Calculations on the reaction Mo((CH3)3CN)2(N(CH3)2)2* → Mo((CH3)3CN)(N(CH3)2)2* + (CH3)3CN* on Mo(110) precovered with 2.3 (CH3)3CN per nm² (surface cell area 1.75 nm²) with harmonic transition-state theory on rev-vdW-DF2 (remark: this method missed its lab check on clean surfaces' barriers; may be too fast, as any rise to the separated fragments isn't counted) yield a log10 of the forward rate constant in s⁻¹ (200 °C) of 3.3, a log10 of the forward rate constant in s⁻¹ (300 °C) of 4.9, a log10 of the forward rate constant in s⁻¹ (400 °C) of 6.0 and a log10 of the reaction probability per collision from the gas (300 °C, if the layer doesn't block it) of -5.2.
With harmonic transition-state theory on r2SCAN+rVV10//rev-vdW-DF2, we obtain for the decomposition of the HCl adsorbate to Cl and H adatoms on silicon-terminated CoSi$_{2}$(111) (remark: the same calculation in rev-vdW-DF2 missed its lab check on barriers) a log10 of the forward rate constant in s⁻¹ (200 °C) of 10.7, a log10 of the forward rate constant in s⁻¹ (300 °C) of 11.0, a log10 of the forward rate constant in s⁻¹ (400 °C) of 11.1, a log10 of the backward rate constant in s⁻¹ (300 °C, per site at unit coverages) of 0.4 and a log10 of the reaction probability per collision from the gas (300 °C) of -1.3.
Calculations on the elementary step CH$_{3}$CH* + * → CH$_{2}$CH* + H* on Ru(10-11) with harmonic transition-state theory on optB88-vdW//rev-vdW-DF2 (remark: the same calculation in rev-vdW-DF2 missed its lab check on barriers) yield a log10 of the forward rate constant in s⁻¹ (200 °C) of 8.9, a log10 of the forward rate constant in s⁻¹ (300 °C) of 9.6, a log10 of the forward rate constant in s⁻¹ (400 °C) of 10.0 and a log10 of the backward rate constant in s⁻¹ (300 °C, per site at unit coverages) of 7.4.
With harmonic transition-state theory on r2SCAN+rVV10//rev-vdW-DF2, we obtain for the reaction Al(N(CH3)2)3Br* → Al(N(CH3)2)3* + Br* on Al-terminated Al3Ti(110) (remark: the same calculation in rev-vdW-DF2 missed its lab check on barriers) a log10 of the forward rate constant in s⁻¹ (200 °C) of 5.4, a log10 of the forward rate constant in s⁻¹ (300 °C) of 6.8, a log10 of the forward rate constant in s⁻¹ (400 °C) of 7.9 and a log10 of the backward rate constant in s⁻¹ (300 °C, per site at unit coverages) of 2.5.